First-principles data

crystal; symmetry; case; method; remark; result
the aqueous cleavage of the Si-O bond of Si(OSi(OH)3)2F-OSi(OH)3 (a cluster model of SiO2) by OH⁻; -; 3 further explicit waters, etchant at 1 mol/L, an alternative to the lowest path found, associative path; r2SCAN-D4/SMD//B3LYP-D4; this method missed its lab check; Gibbs energy barrier at 25 °C (largest rise from the reactants or any minimum reached first) 58.0 kJ/mol
CH3NCH* dissociation into CH3N* and CH* on the Co/Si-terminated CoSi2(110) surface; -; -; optB88-vdW//rev-vdW-DF2; not checked against measurements; reaction energy (each species adsorbed separately) -0.44 eV
clean Mo(110) surface; -; band of the umbrella of CH3 bonded to Al (one mode per cell) at the reacting site after the step AlHMe2 → AlMe2* + H*, 1.1 nm² supercell; rev-vdW-DF2; "such values missed their lab check in r2SCAN+rVV10; the product may have lower forms"; harmonic wavenumber 1157 cm-1
amorphous gallium zinc oxide with an atomic Ga:Zn ratio of 1:1; -; "O atom (bonded to 1 Ga and 3 Zn; 2.61 Å from the defect) at an O vacancy (charge 0; the missing O was bonded to 1 Ga and 3 Zn; nearest metals Zn at 1.5 Å, Zn at 1.6 Å, Zn at 1.9 Å, Ga at 1.9 Å and Zn at 3.7 Å)"; DFT-r2SCAN; "such values missed their lab check; a learned potential made the glass; the sign means little, as η is near 1"; "quadrupole coupling C_Q of ¹⁷O -2.39 MHz; field-gradient asymmetry η 0.98"
Ge(001)-(2×1) with all other surface sites capped by H; -; reaction I* + H* → HI(g) (recombinative desorption) at the two atoms of one dimer (Ge-I and Ge-H), surface cell area 2.56 nm²; r2SCAN+rVV10; "this method missed its lab check on barriers; no saddle was found"; activation barrier 2.43 eV
4H-SiC; P63mc; O on C's site next to a vacancy of C, on the hexagonal site of C and the quasi-cubic site of C, net spin 1 μB at charge +1 and 0 μB at charge 0; HSE06 + one-dimensional multiphonon theory; "from an extrapolated curve; other routes probably dominate; such values missed their lab check badly, and real capture can be far faster"; "direct multiphonon capture cross-section at 300 K (hole capture at charge 0) 2e-20 cm²; direct multiphonon capture cross-section at 150 K (hole capture at charge 0) 1.5e-20 cm²; direct multiphonon capture cross-section at 450 K (hole capture at charge 0) 4.3e-20 cm²; direct multiphonon capture coefficient at 300 K (hole capture at charge 0) 1.9e-13 cm³/s; activation energy of the capture cross-section near 300 K (hole capture at charge 0) 0.03 eV"
C diffusion into the Ru(10-11) surface; -; carbon coverage 1.5 nm⁻², from the most favorable site on the surface to the most favorable one at most 2.15 Å beneath it; RPBE + harmonic transition-state theory on rescaled rev-vdW-DF2 geometries and vibrations; the same calculation in rev-vdW-DF2 missed its lab check; "log10 of the rate constant in s⁻¹ (200 °C) -4.2; log10 of the rate constant in s⁻¹ (300 °C) -1.2; log10 of the rate constant in s⁻¹ (400 °C) 0.9"
initially bare rutile-phase SnO2(110) with O replaced by Br (2 Br per O) at an areal density of 2.3 O nm⁻²; -; removal of one surface atom as SnBr4(g), surface unit cell of 1.29 nm²; r2SCAN+rVV10; "not checked against measurements; an upper bound; sensitive to the slab's thickness"; removal energy (at the easiest site found, with any ligands taken from the surface) 8.72 eV
substitutional Pb on the W site in freestanding 2H-WSe2 monolayer; -; -; DFT-HSE06; such sites, shapes and spins missed their lab check; "distance from the Pb atom to its nearest neighbour, Se (charge +1) 2.74 Å; Bader charge of the Pb atom (charge +1) 1.00 e; distance from the Pb atom to its nearest neighbour, Se (charge 0) 2.74 Å; Bader charge of the Pb atom (charge 0) 0.96 e; net spin moment (charge -1) 1 μB; distance from the Pb atom to its nearest neighbour, Se (charge -1) 2.71 Å"
2H-tungsten disulphide; P6_3/mmc; S vacancy, overall spin moment 0 μB when the defect charge is 0, 1 μB when it is -1; HISS; this method missed its lab check; "transition level above valence band (0/-1) 1.03 eV; transition level below conduction band (0/-1) 0.61 eV"
bare (110) face of GaP; -; reaction As2(g) → As2* (adsorption of a growth species), 1.25 nm² surface cell; r2SCAN+rVV10; its k-points omit Γ, so the gap may be too wide; "highest occupied level of the slab (before adsorption, relative to vacuum) -5.79 eV; lowest unoccupied level of the slab (before adsorption, relative to vacuum) -3.92 eV; highest occupied level of the slab (with the molecule adsorbed, relative to vacuum) -5.84 eV; lowest unoccupied level of the slab (with the molecule adsorbed, relative to vacuum) -4.24 eV"
vacant O site in amorphous In–Ga–Zn oxide (In:Ga:Zn = 1:3:6); -; O coordination 1 Ga + 2 Zn, mean of 4 sites, Fermi level at EC, versus ½O2; DFT-HSE06; "a learned potential made the glass; not checked against measurements"; formation energy (charge +2) 3.43 eV
rock-salt Zn0.67Mg0.33O with 4.17% Al substitution and 2.08% compensating cation vacancies (both per cation site); -; zero external stress, random alloy modelled by one Zn29Mg16Al2O48 SQS; DFT (LDA); not checked against measurements; lattice constant a 4.185 Å
monoclinic HfO2; P21/c; Ca on Hf's site next to Si on Hf's site, charge -1, spin 1/2, about C1 symmetry, nucleus: O with 1 O at 2.10 Å and 3 Hf at 2.10 to 2.15 Å, 2.1 Å from the atom with the most spin; DD-PBE0 on HSE06 geometries; this charge is never the stable one; "isotropic ¹⁷O hyperfine coupling a -75.3 MHz; axial ¹⁷O hyperfine coupling b (A∥ = a + 2b) -77.6 MHz; quadrupole coupling eQVzz/h of ¹⁷O -6.44 MHz; net spin on the atom (in its Voronoi cell) 0.470 electrons"
reaction Al(hfac)(CH3)* → Al(hfac)* + CH3* on Rh(100); -; hfac: hexafluoroacetylacetonate; rev-vdW-DF2; -; "Al-C distance in the transition state (breaking bond) 2.62 Å; magnitude of the transition state's imaginary frequency (rigid slab) 127 cm-1; net Bader charge on the adsorbate in the transition state 0.19 e; zero-point correction to the forward barrier -0.08 eV"
orthorhombic TiSi (titanium monosilicide); Pnma; neutral Ti vacancy; DFT-r2SCAN; not checked against measurements; formation energy (against bulk Ti) 3.43 eV
B on Ti's site in amorphous Ti42Si8N50; -; mean over sites; PBEsol on r2SCAN geometries; "not checked against measurements; a learned potential made the glass"; substitution energy (against bulk B and bulk Ti) 2.76 eV
amorphous In-Ga-Zn oxide (In:Ga:Zn = 1:1:4); -; "Zn atom (bonded to 4 O; 2.85 Å from the defect) at an O vacancy (charge 0; the missing O was bonded to 1 In and 2 Zn; nearest metals Zn at 1.6 Å, Zn at 1.7 Å, In at 1.8 Å, Zn at 2.8 Å and In at 3.0 Å)"; DFT-r2SCAN; "not checked against measurements; a learned potential made the glass; with the core hole its sign may differ"; "initial-state Zn 1s binding-energy shift (relative to its element's mean in the defect-free film) -0.30 eV; initial-state Zn 1s binding-energy shift (relative to the same atom without the defect) -0.33 eV"
substitutional Ga on an As site near the Al2O3/GaAs(001) interface with As-terminated GaAs; -; 9.4 Å into the GaAs from interface 2, the lower As-terminated (001) face of GaAs against Al2O3, at a site bonded to 4 Ga; HISS; "one site in one model; one charge is only metastable; not converged with the cell's size; the same calculation in HSE06 missed its lab check"; transition level above valence band of GaAs (+2/+1) -0.17 eV
surface reaction SiH2I2* → SiH2I* + I* on CsCl-type RuSi (110), Ru/Si-terminated, carrying 7.2 Cl per nm² beforehand; -; 0.97 nm² surface supercell; rev-vdW-DF2; "this method missed its lab check on clean surfaces' barriers; the layer rearranges into a higher form than its reference, and a lower one may exist; an adsorbed state may be short-lived; the surface itself rearranges; only an estimate, as no saddle converged"; activation barrier from the adsorbed reactant 0.28 eV
non-crystalline In–Ga–Zn oxide with [In]:[Ga]:[Zn] = 3:2:1; -; O atom (bonded to 1 In, 2 Ga and 1 Zn at 1.85 to 2.25 Å), melt-quench model no. 4, without defects; LAK on r2SCAN geometries; "such values missed their lab check; a learned potential made the glass"; quadrupole coupling C_Q of ¹⁷O -2.44 MHz
dissociation of adsorbed MoO2Br2 into MoO2Br* and Br* on Si-terminated MoSi2(112) (tetragonal phase) bearing 6.5 CH3 per nm²; -; 1.24 nm² surface supercell; rev-vdW-DF2; "this method missed its lab check on clean surfaces' barriers; the surface itself rearranges; the layer rearranges into a higher form than its reference, and a lower one may exist; it may split as it lands; the layer has a lower arrangement that the search missed; the saddle has no imaginary mode on a rigid slab; may include a further rebuilding of the surface"; activation barrier from the adsorbed reactant 0.44 eV
clean Si(001)-2×1; -; band of the antisymmetric Si-Cl stretch of Cl bonded to Si (one mode per cell) at the reacting site after the step SiCl2(g) → SiCl2* (at neighbouring atoms of two dimers in one row (bare Ge and bare Ge)), 2.4 nm² cell; rev-vdW-DF2; the product may have lower forms; harmonic wavenumber 523 cm-1
amorphous indium zinc oxide with an atomic In:Zn ratio of 2:1; -; "In atom (with a share of the trapped electrons; neighbours O at 2.08, 2.09, 2.13 and 2.33 Å; nearest metal In at 2.89 Å; 1.95 Å from the defect) at an O vacancy with one H 3.3 Å away (charge -1; as H on metal; the missing O was bonded to 3 In and 1 Zn; the metals nearest to the vacant site are In at 1.8 Å, In at 1.9 Å, In at 2.0 Å, In at 3.4 Å and In at 3.5 Å)"; r2SCAN ΔSCF; "not checked against measurements; a learned potential made the glass; metals trap two of the electrons, and in HSE06 such forms are almost never as stable as charge +1; without the cell's charged background, about 0.2 eV higher per unit of positive charge"; core-level In 3d binding-energy shift (relative to its element's mean in the defect-free film) -0.35 eV
2H-molybdenum(IV) sulfide; -; complex of a F-for-S substitution and an O-for-S substitution, 2H polytype, at the measured lattice, charge -1, Cs symmetry, local vibrational mode: the 2nd highest of 4; DFT-HSE06; may lie within the host's longitudinal optical band; harmonic wavenumber 511 cm-1
the aqueous cleavage of the Si-C bond of Si(CH3)(OH)2-CH3 (a cluster model of a low-k organosilicate) by HF; -; 3 further explicit waters, etchant at 1 mol/L, dissociative path; B3LYP-D4/C-PCM; this method missed its lab check; Gibbs energy rise at 25 °C (between the two points that set ωB97M-V's barrier) 161.6 kJ/mol
cubic PtAl2 (platinum dialuminide); Fm-3m; Si-for-Pt substitution, chemical potentials bounded by the elemental phases or spontaneous vacancy formation, competing compounds not considered; RPBE on r2SCAN geometries; not checked against measurements; "solution energy (Pt-rich, Si from bulk Si) 1.98 eV; solution energy (Al-rich, Si from bulk Si) -0.66 eV"
an O vacancy near the interface of Al2SiO5 on GaN(0001); -; 1.5 Å into the amorphous Al2SiO5 from interface 2, the N face, (000-1), of GaN against Al2SiO5, at a site bonded to 2 Al + 1 Si; TASK; "one site in one model; a metastable level in HSE06; the same calculation in HSE06 missed its lab check"; transition level above valence band of GaN (+1/0) 1.77 eV
amorphous In-Zn oxide (In:Zn = 1:1); -; "In atom (bonded to 5 O; 2.55 Å from the defect) at interstitial H (charge -1; as a hydroxyl; nearest metals In at 2.6 Å, Zn at 2.6 Å, In at 2.6 Å, In at 2.9 Å and Zn at 2.9 Å)"; LAK on r2SCAN geometries; "such values missed their lab check, which had only other elements; a learned potential made the glass; metals trap two of the electrons, and in HSE06 such forms are almost never as stable as charge +1; includes a lasting rearrangement of the glass"; quadrupole coupling C_Q of ¹¹⁵In 275 MHz
reaction chd* → cyclo[CH2CHCHCHCHCH]* + H* on Ir(111) precovered with 1.9 hfac per nm²; -; 1.61 nm² cell, chd: 1,3-cyclohexadiene, hfac: hexafluoroacetylacetonate; rev-vdW-DF2; -; "C-H distance in the transition state (breaking bond) 1.53 Å; magnitude of the transition state's imaginary frequency (rigid slab) 726 cm-1; net Bader charge on the adsorbate in the transition state 0.14 e; zero-point correction to the forward barrier -0.11 eV"
borosilicate glass with four B to 15 Si (modelled as Si30B8O72); -; reaction B-O + H2 → B-H + H-O of one molecule with one B-O bond, at one 1.36 Å bond picked as typical, with the attacked B bonded to 3 O, and the leaving O to 1 B and 1 Si at an angle of 149° to the bond, with the molecule beside it, before it reacts; r2SCAN+rVV10; the glass is a bond-switching model; "Bader charge of the attacked B 2.44 e; Bader charge of the leaving O -1.64 e; Bader charge of the molecule's attacking H -0.01 e; Bader charge of the transferred H 0.01 e"
rhombohedral barium titanium oxide; -; Mo-for-Ti substitution; DD-RSH-CAM; -; "distance from the Mo atom to its nearest neighbour, O (charge -1) 2.11 Å; displacement of the Mo atom from the lattice site (charge -1) 0.15 Å; distance from the Mo atom to its nearest neighbour, O (charge -2) 2.09 Å; displacement of the Mo atom from the lattice site (charge -2) 0.15 Å"